Computed values

Crystal	Space group	Case	experiment	Method	Remark	Result
gaseous AlCl(OH)⁺	-	singlet, cation of: chloro(hydroxo)aluminium	-	ωB97X-D3(BJ)	-	zero-point energy 0.394 eV; lowest harmonic wavenumber 132 cm-1; highest harmonic wavenumber 3986 cm-1
gas-phase dissociative ionization e⁻ + AlMe2(OPh) → AlMe(OPh) + CH3⁺ + 2 e⁻	-	-	-	B2GP-PLYP-D3(BJ)//ωB97X-D3(BJ)	not checked against measurements	thermochemical threshold energy at 0 K 13.25 eV
initially bare Si0.5Ge0.5(100), with buckled dimers (p(2×2)), after adsorbing 3.3 F per nm²	-	surface unit cell of 1.23 nm²	-	rev-vdW-DF2//r2SCAN+rVV10	one random arrangement of the alloy; r2SCAN+rVV10 missed its lab check on level shifts	shift of the vacuum level from the unmodified surface (against the potential deep in the slab) 0.74 eV
Ir(MeCp)(cod) adsorbed on Ir(211)	-	cod: 1,5-cyclooctadiene	-	RPBE//rev-vdW-DF2	the same calculation in rev-vdW-DF2 missed its lab check	adsorption energy (negative if bound) -1.13 eV; formation energy (against Ir(s), CH4(g) and H2(g)) 15.72 eV
AlNi	Pm-3m, no. 221	substrate-free layer, 1.07 nm thick, parallel to the (111) plane, thickness 13 atomic layers, two Al-terminated surfaces, plus an ordered top-side O adlayer, areal density 7.1 at./nm²	-	RPBE on rescaled r2SCAN geometries	not checked against measurements	adsorption energy per O atom (against ½ O2, negative if bound, without zero-point energy) -2.53 eV
nonpolar layered hexagonal GaN with its layers held flat and beryllium substituting for 8.33% of the cations and oxygen for 8.33% of the anions	-	unstressed, disorder represented by a single Ga₄₄Be₄N₄₄O₄ quasirandom cell	-	r2SCAN	not checked against measurements	energy relative to the wurtzite phase 440.5 meV per formula unit
hydrogen-passivated (2×1) reconstruction of the silicon (001) surface, outside the reaction site	-	reaction SiH2Cl2(g) → SiH2Cl* + Cl* (dissociative adsorption; SiH2Cl goes to the As atom and Cl to the Si atom) at the two atoms of one dimer (bare Si and bare As), surface cell area 2.36 nm²	-	RPBE//r2SCAN+rVV10	not checked against measurements	adsorption energy before reaction (negative if bound) 0.27 eV; reaction energy (from the separated reactants to the product) 0.43 eV
amorphous In-Ga-O with In:Ga = 1:2	-	O atom (bonded to 3 Ga at 1.85 to 1.95 Å), quenched structure 2, no defects	-	LAK on r2SCAN geometries	such values missed their lab check; a learned potential made the glass	quadrupole coupling C_Q of ¹⁷O 3.88 MHz
gaseous AsH(SiH3)	-	name: hydrido(silyl)arsenic	-	ωB97M-V without VV10//ωB97X-D3(BJ)	not checked against measurements	mean static electronic polarizability 9.53 Å³
a free-standing (101) film of 6 cation layers cut from polar orthorhombic (Pmn21) HfO2	-	indexed on a 3.4 × 5.1 × 3.8 Å cell, with 1 × (F⁻ added on the positive face and O replaced by F on the negative face) per 26 Å² cell	-	r2SCAN+rVV10	not checked against measurements; includes the effect of the field from its faces' net charge; it may have no barrier to the lower form; only metastable	excess energy per surface area (mean of both faces, relative to the crystal and free HF and H2O at 0 K) 1.441 J/m²; energy relative to the bulk monoclinic (P21/c) phase and free HF and H2O at 0 K 501.6 meV per cation; energy above the lowest structure found for this film 23 meV per cation
Ir₅Mg₂SiB₂	P4/mbm, no. 127	after r2SCAN structural relaxation	-	PBEsol + Boltzmann transport with a constant mean free path	not checked against measurements	transverse orbital magnetoresistance Δρ/ρ (averaged over three axes, with field times mean free path at 100 T nm) 3.7 %; transverse orbital magnetoresistance Δρ/ρ (averaged over three axes, with field times mean free path at 1000 T nm) 85 %; longitudinal orbital magnetoresistance Δρ/ρ (averaged over three axes, with field times mean free path at 100 T nm) 2.5 %; longitudinal orbital magnetoresistance Δρ/ρ (averaged over three axes, with field times mean free path at 1000 T nm) 44 %
initially bare TiN(100), then modified (N replaced by O: 2.8 per nm²)	-	recoil ejection of O from the surface, 0.71 nm² slab at 0 K, O launched at 9.485 eV along the outward normal from 0.14 Å below the top atom, 5 bonds to substrate Ti, single run	-	r2SCAN molecular dynamics	-	gain in potential energy (at 5.09 fs) 0.53 eV; gain in potential energy (at 10.43 fs) 1.72 eV; gain in potential energy (at 15.27 fs) 3.04 eV; gain in potential energy (at 21.95 fs) 4.79 eV; gain in potential energy (at 30.11 fs) 6.27 eV; gain in potential energy (at 38.32 fs) 7.19 eV
outward diffusion of H at the Cu(111) surface	-	the most weakly bound atom of an adsorbed layer of 9.9 H atoms/nm² (5 per cell), with the others left on the surface, from its most stable site 2.15 to 4.3 Å deep to that up to 2.15 Å deep	-	BEEF-vdW on rescaled rev-vdW-DF2 geometries	not checked against measurements	overall barrier (without zero-point energy) 0.26 eV
bare ruthenium(0001)	-	reaction [C5H9O2]* + Hf(NMe2)4 → NMe2* + [C5H9O2]Hf(NMe2)3* (Hf(NMe2)4 = tetrakis(dimethylamido)hafnium) at a full inhibitor layer of pivalic acid (bound by tBuCOOH → C5H9O2* + ½ H2; 3.8 per nm²), less one molecule per cell,, lateral cell area 1.57 nm², under 10 Pa of gas	-	transition-state theory on optB88-vdW//r2SCAN+rVV10	not checked against measurements; with estimated vibrations	log10 of the rate constant of the reaction from the adsorbed state in s⁻¹ (250 °C) -11.5
W	Im-3m, no. 229	at a constant hydrostatic pressure of 4 GPa	W (bcc, Im-3m) at ambient pressure: a = 3.15 Å (298 K)	PBEsol	-	lattice constant a 3.141 Å
NH₂/H-terminated AlN(10-10) (one NH₂ on each surface Al, one H on each surface N)	-	band of the antisymmetric N-H stretch of weakly hydrogen-bonded NH2 bonded to Al (4 modes per cell) at the reacting site before the step N-H* + Hf(NMe2)4 → N-Hf(NMe2)3* + HNMe2, 0.9 nm² supercell	-	r2SCAN+rVV10	-	mean length of the stretching bonds 1.013 Å; Cartesian force constant between the bond's two atoms (along the bond) 41.3 eV/Å²